DFT results

## SrIrGe3 (I4mm)
r²SCAN results
DOS within ~0.4 eV of EF: 0.346 states/eV per atom

## YTaN2O (Pmc21), (010) facet, film thickness 18.4 Å
LDA results
remark: doubtful: it includes the strain energy of another functional's geometry
specific surface energy: 1.1 J m-2

## M-type lutetium tantalate (C2/c), bismuth atom occupying a lutetium lattice site, site fraction 1/4
MACE-MPA-0 (machine-learned potential) results
substitution energy: 6.7 eV

## lutetium pyrogermanate (C2/m)
LDA results
remark: doubtful: it includes the strain energy of another functional's geometry
formation energy: -2.9 eV/atom

## YGe2TaO8 (I-4), neutral Ta-on-Ge antisite (site 1 of 2), 24-atom cell
r²SCAN results
avg. 1NN radial relaxation around the defect (+ outward, − inward): 0.118 Å
max. displacement of host atoms: 0.148 Å

## B19 TiPd, (100) facet, film thickness 11.3 Å
HSE06 results
DOS within ~0.2 eV of EF: 0.767 states/eV per atom

## Hf2Pt9Ga (P4/mmm), neutral Hf vacancy, 24-atom cell, from the pure elements
optB88-vdW results
remark: doubtful: it includes the strain energy of another functional's geometry
defect formation energy: 5.2 eV

## Sc2ZrN3 (Immm), (001) facet, film thickness 9.5 Å
r²SCAN results
mean nearest-neighbour (NN) spacing: 2.155 Å
slab thickness d between the centres of the outermost atoms: 7.770 Å
shortest interatomic distance: 2.120 Å

## Ge2Si3C5 (P1), indium atom occupying a germanium lattice site (next to 1 C), site fraction 1/8
vdW-DF3-opt2 results
DOS within ~0.4 eV of EF: 0.101 states/eV per atom

## Li6Nb2PO6 (P1), intermediate pair configuration
PBEsol results
remark: doubtful
energy change ΔE on forming the pair from isolated defects: -0.335 eV

## Bi2Si2O7 (C2/m)
r²SCAN results
a-axis length: 7.094 Å
lattice parameter b: 9.268 Å
lattice parameter c: 4.714 Å

## ScOF (Fddd), Mg substituting for Sc, 1 in 8
AK13 results
calculated widest DOS gap near the Fermi level EF: 4.836 eV
calculated HOMO-LUMO energy gap ΔEHL: 0.000 eV

## LaNiSi2 (R-3m), (11-20) facet, film thickness 7.8 Å
LDA results
DOS within ~0.2 eV of EF: 0.430 states/eV per atom

## MgPb2SnSe4 (C2/m), (010) facet, film thickness 10.4 Å
TM results
E_vac − E_VBM: 4.4 eV

## Ti5O2 (C2/c), (001) facet, film thickness 13.4 Å
PBEsol results
work function Φ: 3.1 eV

## Ta4NbW11 (P-4m2), neutral tungsten vacancy (site 3 of 7), 32-site supercell
SG4 results
DOS within ~0.4 eV of EF: 0.591 states/eV per atom

## LuPtAl (Pnma), (010) facet, film thickness 8.7 Å
HSE06 results
remark: doubtful: it includes the strain energy of another functional's geometry
specific surface energy: 1.7 J m-2

## MnIr3 (P63/mmc)
r²SCAN results
remark: not the ground state
elastic constant C13: 172.7 GPa
elastic constant C33: 476.0 GPa
elastic constant C44: 94.82 GPa
max. atomic spin moment ms: 3.373 μB
polycrystalline Poisson's ratio ν (Hill average): 0.292
longitudinal acoustic velocity (polycrystalline average): 4.696 km s⁻¹

## Al2B2P3As (P3m1), (11-20) facet, film thickness 7.0 Å
PBEsol results
EA: 4.2 eV

## NbAuSe2 (P63/mmc)
optB88-vdW results
calculated band gap: 0.0 eV

## Fe5Ir4 (I4/mmm)
r²SCAN results
remark: not the ground state; doubtful: two programs disagree under PBEsol
net spin moment: 1.7 μB/atom

## Ti2Sn (P63/mmc)
LDA results
DOS within ~0.4 eV of EF: 0.885 states/eV per atom

## Ti8FeCoRh2 (I4/mmm)
SevenNet-0 (machine-learned potential) results
formation energy: -0.5 eV/atom

## CuC4N2H4Cl2 (C2/m)
PBEsol+SOC results
calculated band gap: 0.3 eV